DFT results

PBEsol gives cubic Li7Zn [Fm-3m, #225] a min. optical phonon freq. at Γ (imag. as negative) of 85.86 cm⁻¹, an electron-phonon mass enhancement parameter λ of 0.518 and an electronic MFP λe (T = 300 K) of 6.554 nm.

LDA gives cubic Zr3Si [Pm-3n, #223] a DOS near EF (about ±0.4 eV) of 1.179 states/eV per atom.

PET-OMat-S (machine-learned potential) predicts that tetragonal ordered Mg0.5Zn0.5PbAs2 [I-4, #82] (+2.4% uniaxial strain along [100], other dimensions held) has an elastic strain energy of 2.979 meV/atom and a uniaxial stress (tension positive) of 1.346 GPa.

r2SCAN gives HfTiTa4 [F-43m] a cell volume per atom of 19 Å³ per atom.

r2SCAN gives monoclinic Mg3Te2S [Cc, #9] a highest Γ-point phonon frequency of the simulation cell of 316.3 cm⁻¹ and a mixing energy relative to MgTe and MgS in the F-43m structure of 26.48 meV/atom.

OFR2 predicts that LiCa2Mg3Au6 [Cmmm] has a formation energy of -0.6 eV/atom.

HSE06 gives orthorhombic Hf2TaSn [Cmcm, #63] a DOS near EF (about ±0.2 eV) of 0.620 states/eV per atom.

HSE06 gives orthorhombic Ge [Cmcm, #63] a calculated minimum vertical band gap of 0.803 eV.

PBEsol predicts that monoclinic CsO2F2 [C2/m, #12] has a calculated band gap of 0.0 eV.

r2SCAN predicts that hexagonal RuB [P6_3/mmc, #194] has a cell volume per atom of 10 Å³ per atom.

LDA gives CaGa2As2 [R-3m] a formation energy of -0.7 eV/atom.

MACE-MPA-0 (machine-learned potential) predicts that Rh2O3(II)-type Ga2O3 (-1% uniaxial strain along [001]) has a min. optical phonon freq. at Γ (imag. as negative) of 132.9 cm⁻¹.